{"compound": "ordered Sn0.5Ge0.25Si0.25", "space_group": "P-4m2", "method": "PET-MAD-S 1.6 (machine-learned potential)", "K0 [GPa]": 54}
{"compound": "Mg5Cd", "space_group": "P-62m", "method": "PBEsol", "K0 [GPa]": 42}
{"compound": "SnGe2N4", "space_group": "P21/m", "method": "PBEsol", "K0 [GPa]": 160}
{"compound": "B6PN5", "space_group": "P31m", "method": "PBEsol", "K0 [GPa]": 319}
{"compound": "Al4PAs2Sb", "space_group": "P-42m", "method": "PBE", "K0 [GPa]": 65}
{"compound": "TiSiO4 (titanium orthosilicate)", "space_group": "Pmc21", "method": "PBEsol", "K0 [GPa]": 15}
{"compound": "La2LuScO6", "space_group": "R3", "method": "SevenNet-l3i5 (machine-learned potential)", "K0 [GPa]": 104}
{"compound": "FeTi2P2Cl2", "space_group": "Cm", "method": "PET-OMat-S (machine-learned potential)", "K0 [GPa]": 24}
{"compound": "Cd5HgS3Te3", "space_group": "Pm", "method": "PET-OMAD-S+D3(BJ) (machine-learned potential)", "K0 [GPa]": 53}
{"compound": "SrCaTi2O6", "space_group": "Fm-3m", "method": "MACE-MPA-0+D3(BJ) (machine-learned potential)", "K0 [GPa]": 184}
{"compound": "Pt3In5Ga", "space_group": "I-4m2", "method": "PBE", "K0 [GPa]": 92}
{"compound": "Ca4BiSbO", "space_group": "Cmcm", "method": "SevenNet-0 (machine-learned potential)", "K0 [GPa]": 42}